TiNbO4 (I-4m2), (100) surface, 3.9 Å film
functional: BLYP
density of states within about 0.2 eV of the Fermi level: 0.462 states/eV per atom
largest spin moment on one atom: 0.000 μB

LuAl₃ (P6₃/mmc), Zn substitutional on Al, 1 in 18
functional: r2SCAN meta-GGA
substitution energy: 0.14 eV

NbW2Mo3 (C2/m), (100) surface, 14.2 Å film
functional: r2SCAN meta-GGA
work function: 4.08 eV

Mg₄Ag₅Cd (P4/mmm)
functional: PET-OMAD-S (machine-learned potential)
volume: 17.7 Å³/atom

HfTiV₂O₈ (Cm)
functional: GGA-PBE
energy of formation: -2.82 eV/atom

Sc₃InN₄ (Pmmm), Zn substitutional on In, 1 in 4
functional: GGA-PBE
lattice constant a: 3.227 Å
lattice constant b: 4.548 Å
lattice constant c: 6.421 Å
mean distance from the doped site to its 6 nearest neighbours: 2.300 Å
change in volume per atom: -1.204 %

Cd₂Al₃GaS₈ (C2)
functional: HSE06@PBE
calculated band gap: 3.64 eV

ScAlBr₅Cl (P1)
functional: PW91
remark: doubtful
mean electron mass: 1.40 m_e

Cr (Im3̄m)
functional: AM05
remark: doubtful
density of states within about 0.4 eV of the Fermi level: 0.760 states/eV per atom
Drude plasma energy (mean over directions): 7.024 eV
resistivity times mean free path, ρλ (mean over directions): 6.014 10⁻¹⁶ Ω m²

rutile VO₂(100) slab, 11.3 Å film
functional: DFT-LDA
surface energy: 0.99 J/m2

CsKH2F4 (I422), neutral K-on-Cs antisite, under -1.5% of biaxial strain in the (001) plane, 32-atom cell, from the pure elements
functional: RPBE
remark: doubtful: it includes the strain energy of another functional's geometry
defect formation energy: -0.76 eV

Cs₂NbSbW₂O₁₂ (C2/m)
functional: GGA-PBEsol
density: 6.216 g/cm³
mean distance to the nearest neighbour: 2.055 Å
lattice constant a: 12.65 Å
lattice constant b: 7.309 Å
lattice constant c: 7.322 Å
β of the conventional cell: 124.8 °